Computed values

At the HSE06 ΔSCF on r²SCAN+rVV10 geometries level, a surface Zn atom (bonded to 3 O, and to N of the adsorbate; 1.1 Å below the adsorbate-free surface's top heavy atom) beside the adsorbed product of the step OH* + aniline → NHPh* + H2O on hydroxylated wz-ZnO(0001) (5.6 μ-OH nm⁻²) (coverage 0.92 per nm²) (remark: the slab has an unscreened polarization field; the slab's own field lowers the top's lines by roughly 0.2 eV against the substrate's; the product may have lower forms) shows a ΔBE(Zn 2p3/2) vs. the substrate peak of 0.23 eV.
According to HSE06 ΔSCF on r²SCAN+rVV10 geometries, a surface Zn atom (bonded to 4 O, and to Cl of the adsorbate; 3.4 Å below the adsorbate-free surface's top heavy atom) beside intact adsorbed SiCl4 on InGaZnO4 (amorphous, 6.9 surface OH per nm²) (coverage 0.86 per nm²) (remark: its lab check passed, but had no case like this; one small patch, and a learned potential made the glass; the surface is metastable, as it has a lower form; at best metastable, as a reacted form is lower) has a ΔBE(Zn 2p3/2) vs. the substrate peak of 0.25 eV.